| Compound | System | Functional | Remark | Result |
|---|---|---|---|---|
| α-cristobalite SiO2(101) with a single-silanol density of 4.9 nm⁻² | those unreacted O-H bonds that were held in place (4 per cell) around the step O-H* + HfCp(NMe2)3 → O-Hf(C5H5)(NMe2)2* + HNMe2, 1.6 nm² cell | finite-field PBEsol | not checked against measurements; each bond is taken as a local mode | summed infrared intensity of their stretches (before the step, field normal to the surface) 24 km/mol |
| amorphous Al2O3 surface model (OH coverage = 7.2 nm⁻²) | those unreacted O-H bonds that were held in place (3 per cell) around the step O-H* + HfCl4 → O-HfCl3* + HCl, 1.1 nm² cell | finite-field PBEsol | not checked against measurements; one small patch, and a learned potential made the glass; other bonds also changed, which the equation doesn't show; the product may have lower forms; each bond is taken as a local mode | summed infrared intensity of their stretches (after the step, field normal to the surface) 54 km/mol |
| β-Si3N4(0001) with 6.0 NH2/nm² and 6.0 NH/nm² | those unreacted N-H bonds that were held in place (18 per cell) around the step N-HfCl2(NH2)* + NH3 → N-HfCl(NH2)2* + HCl (earlier: HfCl4 binds at N-H and loses Cl as HCl, then NH3 replaces the grafted group's Cl with NH2, releasing HCl), 1.5 nm² cell | finite-field PBEsol | not checked against measurements; the product may have lower forms; each bond is taken as a local mode | summed infrared intensity of their stretches (after the step, field normal to the surface) 194 km/mol |
| otherwise H-terminated Si(110) | those unreacted Si-H bonds that were held in place (8 per cell) around the step SiH2Cl2(g) → SiH2Cl* + Cl* (at two bonded surface atoms (bare Si and bare Si)), 1.3 nm² cell | finite-field PBEsol | not checked against measurements; the product may have lower forms; each bond is taken as a local mode | summed infrared intensity of their stretches (after the step, field normal to the surface) 35 km/mol |
| 4H-SiC(0001), with one H on each top Si atom | those unreacted Si-H bonds that were held in place (7 per cell) around the step Si-H* + Hf(NMe2)4 → Si-Hf(NMe2)3* + HNMe2, 1.0 nm² cell | finite-field PBEsol | not checked against measurements; each bond is taken as a local mode | summed infrared intensity of their stretches (before the step, field normal to the surface) 87 km/mol |